## ordered K0.5Li0.5F (R-3m)
DFT (r2SCAN) results
density: 1.730 g/cm³
mean distance to the nearest neighbour: 1.929 Å
lattice constant a: 3.857 Å
lattice constant c: 18.78 Å
mean distance from the Li site to its 2 nearest neighbours: 1.688 Å

## Mn4 Pd3 Pt1 (I4/mmm), -3.6% uniaxial strain along [100], other dimensions held
DFT-PBEsol results
density of states within about 0.4 eV of the Fermi level: 0.606 states/eV per atom
highest zone-centre vibration of the computed cell: 265.9 cm⁻¹
largest spin moment on one atom: 3.536 μB
energy relative to the unstrained cell: 14.13 meV/atom
uniaxial stress, positive in tension: -9.314 GPa

## TiSnTaS6 (P3m1)
r²SCAN+rVV10 results
lattice constant a: 3.485 Å
lattice constant c: 17.64 Å
density: 4.832 g/cm³
mean distance to the nearest neighbour: 2.484 Å

## Rh4As4SeS3 (Cm)
DFT (LDA) results
remark: doubtful: it includes the strain energy of another functional's geometry
energy of mixing from RhAsS and RhAsSe in the Pmn21 structure: 8.069 meV/atom

## Hf2 Mo1 (I4/mmm)
vdW-DF-cx results
calculated band gap: 0.00 eV

## Ga1 Mg1 Ni2 (P4/mmm)
WC results
volume: 12.9 Å³ per atom

## Au2 Rh1 Sc1 (P4/mmm), +1.5% uniaxial strain along [110]
DFT-PBEsol results
remark: without LO-TO splitting
highest zone-center phonon: 229 cm⁻¹

## ordered Lu2Te2.5S0.5 (Pm)
hybrid DFT (HSE06) results
mean distance from Te to its 3 nearest neighbours: 3.008 Å
mean distance from S to its 3 nearest neighbours: 2.690 Å

## Cu1 Ga1 O6 W2 (R3), +0.8% biaxial strain in the (0001) plane
r²SCAN+SOC results
density of states within about 0.2 eV of the Fermi level: 0.526 states/eV per atom
energy relative to the unstrained cell: 1.301 meV/atom
mean in-plane stress, positive in tension: 2.333 GPa

## Cu1 Ga1 Ir1 Pd1 (F-43m), -1% biaxial strain in the (001) plane
SOGGA results
remark: without LO-TO splitting
highest zone-center phonon: 229 cm⁻¹

## ZrTi3S8 (R-3m), at 6 GPa
GFN1-xTB (tight binding) results
lowest optical phonon at the zone centre (negative if imaginary): -31.20 cm⁻¹

## In1 Pt1 Zr1 (P63/mmc)
PET-OMAD-S (machine-learned potential) results
elastic constant C44: 36.90 GPa
Poisson's ratio (Hill average): 0.383
longitudinal speed of sound in a polycrystal: 4.019 km/s
transverse speed of sound in a polycrystal: 1.751 km/s
elastic Debye temperature: 221.0 K